Computed values

compound; space group; system; method; remark; result
V_O near the a-Al2O3/β-Ga2O3(-201) interface; -; at a depth of 0.7 Å in amorphous Al2O3 from interface 2; TASK; "one site in one model; a metastable level in HSE06; a lower structure may be missing; the same calculation in HSE06 missed its lab check"; (+2/+1) charge-state transition level above the valence-band edge of β-Ga2O3 3.29 eV
AlAs(110) surface without adsorbates; -; neutral Ge atom on Al's site, A = 1.36 nm² per surface cell; r2SCAN+rVV10; -; "Ge Bader charge, top atomic layer 0.39 e; Bader charge of the Ge atom in the second atomic layer 0.51 e; Ge Bader charge, third atomic layer 0.52 e; Bader charge of the Ge atom in the fourth atomic layer 0.54 e; Bader charge of Ge in the sixth atomic layer 0.49 e"
AlSb; F-43m; Li on Al's site; r2SCAN+rVV10; -; "number of unpaired electrons in the -1 charge state 1; number of unpaired electrons in the -2 charge state 0.0"
amorphous 1:3:6 indium-gallium-zinc oxide; -; O atom (neighbours Ga at 1.87 Å (which has 4 O), Zn at 2.01 Å (4 O), Zn at 2.06 Å (4 O), In at 2.15 Å (5 O)), undefected host, quenched structure no. 8, broadening width 1 eV, energies corrected to reproduce the experimental peak in ZnO; LAK with a full core hole on r2SCAN geometries; "such values missed their lab check; a learned potential made the glass"; "oxygen K-edge XAS onset (0.25 Mb cross-section threshold) 532.61 eV; intensity-weighted mean energy of the O K-edge absorption (528–548 eV) 538.74 eV; oxygen K-edge absorption peak energy (1st of 4 peaks) 534.5 eV; energy of the 2nd of 4 maxima in the oxygen K-edge X-ray absorption spectrum 539.4 eV; energy of the 3rd of 4 peaks in the O K-edge XAS spectrum 542.0 eV; position of the 4th of 4 absorption peaks at the O K edge 545.3 eV"
Ir (iridium); Fm-3m, cubic; brittle cleavage along a (111) sheet of V solutes occupying Ir lattice sites, 3.91 V atoms/nm² (1 per 4 primitive surface cells), charge-neutral supercell, cleaved between atomic layers 2.22 Å apart; PBEsol on rescaled r2SCAN geometries; "the same calculation in r2SCAN missed its lab check; may be of another magnetic state"; "E_seg per V atom (bulk → relaxed cleavage surface, negative values weaken cohesion) 0.54 eV; relative change in relaxed cleavage energy compared with the pristine crystal 6.4 %"
Σ17 (530)[001] symmetric tilt boundary in bcc molybdenum containing nickel impurities; -; substitutional (Mo replaced), solute loading 1.15 atoms per nm²; LAK + Landauer transport; "the same calculation in r2SCAN missed its lab check on pure metals' clean boundaries; may not be converged"; "segregation-induced change in GB specific resistance -0.087 fΩ m²; resistance–area product (RA) 0.849 fΩ m²; mean electron reflectivity 49.5 %; Landauer conductance per unit area 0.5828 ×10¹⁵ S/m²"
(2×1) Si(100) with F on every dimer atom, one each; -; "etch step (*O)2(*SiF)SiF + F(g) → (*O)2SiF2 + *SiF• (F• breaking the Si-Si dimer bond; O inserted in two of its back bonds), surface area of 1.18 nm² per cell"; r2SCAN+rVV10; -; length of the newly formed Si-F bond in the product 1.57 Å
pristine Ru(0001) slab; -; "band of the antisymmetric Ru-C stretch of C bonded to two C and four Ru (mixed with the antisymmetric Ru-C stretch of CH bonded to two C and two Ru; one mode per cell) at the reacting site after the step RuCp2 → C10H9Ru* + H* (RuCp2 dissociates at a C-H bond of a ring), in-plane cell area of 1.0 nm²"; rev-vdW-DF2; the product may have lower forms; mean internuclear distance r of the bonds taking part in the stretch 2.215 Å
GaP (gallium phosphide); -; diffusion of the As_P-V_P complex, path: the lowest for long-range travel, charge +1; DFT (r2SCAN); not checked against measurements; "ΔP_min, lowest principal value of the transition-state elastic dipole tensor less the orientational average of the ground-state one (P > 0 for expansion) -7.9 eV; middle principal value of the elastic dipole difference between the transition state and the orientational average of the ground state, positive for expansion -0.8 eV; largest eigenvalue of ΔP_ij = P_ij(saddle) − ⟨P_ij(ground state)⟩ averaged over orientations (positive for lattice expansion) 16.5 eV"
a-Ga2O3:O_i; -; at a site where it relaxes in charge state 0 to a peroxide ion, with O–Ga bonds of 1.97 and 1.98 Å on one O and 1.94 and 1.95 Å on the other; HISS; "a learned potential made the glass; not checked against measurements, and a related check on crystals missed; a single hole may be bound too weakly; one site in one model; includes a lasting rearrangement of the glass"; effective electron–electron correlation energy U -0.98 eV
pristine p(2×2)-reconstructed Ge(100) with buckled dimers; -; "Ti atom (in C6H18N3Ti; bonded to 3 N, and to Ge of the surface) of the adsorbed product of the step Ti(NMe2)4 → Ti(NMe2)3* + NMe2*, surface coverage 0.78 nm⁻²"; PBEsol ΔSCF on r2SCAN+rVV10 geometries; "not checked against measurements; the product may have lower forms; less sure, as electrons probably drifted into a level that the hole pulls down; less sure for a transition metal in a compound"; core-level Ti 2p3/2 binding-energy shift (relative to Ti bonded to 4 N in gaseous Ti(NMe2)4) -0.17 eV
reaction of gaseous Ni(CH2CHCH2)2 with 4 SiH4(g) to give solid NiSi2, 2 SiH3CH2CHCH2(g) and 5 H2(g); -; -; rev-vdW-DF2; this method missed its lab check, putting depositions too far uphill; "electronic contribution to the reaction energy -2.67 eV; thermodynamic driving force as ΔG of reaction at 200 °C, each gas at 1 bar -3.84 eV; thermodynamic driving force as ΔG of reaction at 300 °C, each gas at 1 bar -4.06 eV; thermodynamic driving force as ΔG of reaction at 400 °C, each gas at 1 bar -4.31 eV"
bare NiSi(010), in the setting Pnma, whose b is the shortest axis; -; "surface Ni atom (bonded to 3 Si, and to Si of the adsorbate; 0.1 Å below the adsorbate-free surface's top heavy atom) beside intact adsorbed SiH2, coverage 0.89 per nm²"; r2SCAN ΔSCF on r2SCAN+rVV10 geometries; "its lab check passed, but had no case like this; the thin slab distorts; the surface is metastable, as it has a lower form; its calibration, in a metal, may not carry over; at best metastable, as a reacted form is lower; a bond of the surface opens"; E_B(Ni 2p3/2) (E_F = 0, calibrated to one experimental line) 853.06 eV
O interstitial near the amorphous HfO2/amorphous InGaZn4O7 interface; -; 0.5 Å into the amorphous InGaZn4O7 from interface 1, bonded to 1 Ga + 1 In + 2 Zn at charge 0, bonded to 1 Ga + 1 In + 2 Zn at charge -2; HISS; "one site in one model; includes a wider rearrangement of the stack; the defect moves or rebonds away from this site; the same calculation in HSE06 missed its lab check"; effective U for charge state -1 -0.77 eV
pristine (0001) facet of Ti; -; ordered monolayer of the amine C18H39N (R-NH2 → RNH2*, R = octadecyl), surface density 3.85 molecules per nm², 2 in each cell; r2SCAN+rVV10 on rev-vdW-DF2 geometries; "not checked against measurements; r2SCAN+rVV10's magnetism here may be an artefact"; surface work function prior to functionalisation 4.62 eV
amorphous 4:1:1 indium-gallium-zinc oxide; -; "O atom (bonded to 4 In; 2.60 Å from the defect) at an O vacancy (charge +2; the missing O was bonded to 4 In; nearest metals In at 2.2 Å, In at 2.5 Å, In at 2.5 Å, In at 2.6 Å and In at 3.1 Å)"; DFT (r2SCAN); "not checked against measurements; a learned potential made the glass; without the cell's charged background, about 0.2 eV higher per unit of positive charge; with the core hole its sign may differ"; "O 1s binding energy shift in the initial-state approximation, relative to the O mean in the pristine film 0.51 eV; initial-state oxygen 1s core-electron binding energy minus that of the same atom without the defect 0.59 eV"
Si(001)-2×1 with H termination; -; reaction CH3(g) + H* → CH4(g) (abstraction by a radical) at a surface Ge atom next to Si, in-plane supercell area of 2.36 nm²; transition-state theory on rev-vdW-DF2//r2SCAN+rVV10; r2SCAN+rVV10 missed its lab check on barriers; "common logarithm of the reaction rate in s⁻¹ per open site under 1 Torr of reactant gas at 400 °C 5.0; common logarithm of the reaction rate in s⁻¹ per open site under 1 Torr of reactant gas at 600 °C 5.0"
ordered AlSb0.5As0.5; P-4m2, tetragonal; Na_Al, ordered alloy, elemental reference states for all atomic chemical potentials; hybrid DFT (HSE06); not checked against measurements; "formation energy (E_F = E_g/2) 2.04 eV; thermodynamically stable charge state at E_F = E_VBM + E_g/2 -1 e; defect formation energy at the valence band maximum (q = 0) 2.44 eV; defect formation energy at the valence band maximum (q = -1) 2.71 eV; defect formation energy at the valence band maximum (q = -2) 3.57 eV"
amorphous-phase In2O3; -; In atom (bonded to 6 O at 2.12 to 2.37 Å), quenched structure 6, no defects; HSE06 on r2SCAN geometries; "such values missed their lab check, which had only other elements; a learned potential made the glass; the sign means little, as η is near 1"; nuclear quadrupole interaction constant C_Q(¹¹⁵In) -116 MHz
pristine tungsten (110) substrate; -; "O atom (in CO; bonded to C, and to W of the surface; one of 2 alike) of the adsorbed product of the step Co(C5H5)(CO)* → Co(C5H5)* + CO* (earlier: CoCp(CO)2 dissociates at its bond to CO), surface coverage 0.88 nm⁻²"; PBEsol ΔSCF on r2SCAN+rVV10 geometries; "its lab check passed, but had no case like this; the product may have lower forms"; E_B(O 1s) (E_F = 0, calibrated to one experimental line) 531.19 eV
amorphous oxide of Ga and Zn in the atomic ratio 1:5; -; O atom (neighbours Zn at 2.00 Å (which has 4 O), Zn at 2.01 Å (4 O), Zn at 2.03 Å (4 O), Zn at 2.07 Å (4 O)), undefected host, quenched structure no. 1, broadening width 1 eV, energies corrected to reproduce the experimental peak in ZnO; r2SCAN with a full core hole; "not checked against measurements; a learned potential made the glass"; "absolute height of the 1st of 2 peaks in the oxygen K-edge absorption spectrum 1.28 Mb; σ_peak (O K-edge, 2nd of 2 peaks) 0.72 Mb"
single W atom adsorbed on clean RuAl(110); -; adsorption only, no surface reaction; RPBE; the same calculation in r2SCAN+rVV10 missed its lab check; energy gain on adsorption of an isolated atom, E(slab) + E(free atom) − E(adatom/slab) 5.70 eV
one Nb atom on a free-standing octahedral (1T) PtS2 monolayer missing one S atom from the upper face and a nearest S atom from the lower face; -; -; RPBE on r2SCAN+rVV10 geometries; "not checked against measurements; may not be converged; the empty opening is metastable; at its deepest site the atom has taken the place of one Pt, which it pushed off; a lower state that displaces an atom of the sheet isn't counted"; penetration barrier through the sheet from the most stable site 1.89 eV
LiTaO3 (lithium tantalate); R3c, rhombohedral; (10-11) face, LiNbO3 prototype, 16.9 Å thick slab, 1 × 1 surface cell, relaxed, cut along a corrugated surface with 0.60 Å interlocking between the two sides, both terminations O; DFT (r2SCAN); "may depend on the slab's thickness; the slab may have begun to change phase, so it may depend on the thickness; may be a surface state"; "smaller of the 2 distinct ionization energies 4.53 eV; IP (maximum of 2 distinct values) 5.96 eV"